LiGaTiGeO6 [R3]
functional: PBEsol
bulk modulus: 163 GPa

scandium titanium oxide (Sc<sub>2</sub>Ti<sub>4</sub>O<sub>11</sub>) [#15]
functional: HSE06
computed E<sub>g</sub>: 4.2 eV

barium bismuth oxide (Ba<sub>8</sub>Bi<sub>10</sub>O<sub>27</sub>) [#148]
functional: r2SCAN
computed E<sub>g</sub>: 0.0 eV

La<sub>2</sub>TiNbO<sub>3</sub>N<sub>3</sub> [#146]
functional: r2SCAN
volume: 13 Å³/atom

lanthanum oxyiodide [#129]
functional: r2SCAN+rVV10
mean refractive index change per unit pressure: 47.87 10⁻³ per GPa
max. stress optical coefficient (SOC): 30.74 per TPa
maximum acousto-optic figure of merit M<sub>2</sub> for longitudinal waves: 230.70 10⁻¹⁵ s³/kg
max. Brillouin FOM (n⁷p²/ρv): 655 10⁻⁹ m² s/kg

tantalum tungsten antimonide (Ta<sub>5</sub>W<sub>4</sub>Sb<sub>3</sub>) [#131]
functional: r2SCAN+rVV10
formation energy: 0.1 eV/atom

Bi<sub>3</sub>Po<sub>2</sub>Te<sub>2</sub> [#166]
functional: r2SCAN+rVV10
magnetization M: 0.0 μ_B/atom

CuIn5S8 [F-43m], temperature: 300
functional: Boltzmann equation in PET-MAD, on a structure that the potential relaxed and DFT didn't
relative weight of the Wigner coherence term in κ<sub>lat</sub> at 300 K (BTE with an ML interatomic potential): 8.63 %
four-phonon scattering fraction for heat-carrying phonons at 300 K (BTE, MLIP): 9.1 %
thermal-conductivity-weighted median phonon mean free path at 300 K from the BTE with a machine-learning interatomic potential: 49.7 nm
lattice thermal conductivity along the a axis at 300 K from the Boltzmann transport equation with a machine learning interatomic potential: 3.19 W/(m·K)
bb component of the lattice thermal conductivity tensor at 300 K (BTE with MLIP force constants): 3.19 W/(m·K)
lattice thermal conductivity along the c axis at 300 K (BTE, MLIP): 3.19 W/(m·K)

YbNiC2 [Amm2], (211) surface
functional: PBEsol
surface energy γ: 1.8 J/m^2

Bi3SbAs2 [Cm], element: Bi
functional: r2SCAN, with a core hole
average Bi 4f7/2 binding energy (core-hole method): 157.13 eV
largest Bi 4f7/2 core-level shift between any two sites: 0.39 eV

lanthanum copper nitride (La<sub>3</sub>CuN<sub>3</sub>) [#123]
functional: r2SCAN
D<sub>calc</sub>: 6.95 g/cc
energy relative to competing phases: 25 meV/atom
electronic DOS g(E<sub>F</sub>): 0.20 per eV per atom

SnAs<sub>2</sub>S<sub>2</sub> [#166]
functional: r2SCAN+rVV10
elastic shear modulus: 22 GPa
Young's modulus (Y): 54 GPa

Pd2HfSe2S4 [P-3m1]
functional: r2SCAN+rVV10
D<sub>calc</sub>: 5.84 g/cc
energy relative to competing phases: 68 meV/atom
atomization energy per atom: 4.46 eV/atom

GaGe4As [P3m1]
functional: r2SCAN
elastic shear modulus: 52 GPa
Young's modulus (Y): 125 GPa

Ag2InBS4 [I-4]
functional: r2SCAN
volume: 20 Å³/atom

monoclinic zinc metasilicate pyroxene
functional: r2SCAN
magnetization M: 0.0 μ_B/atom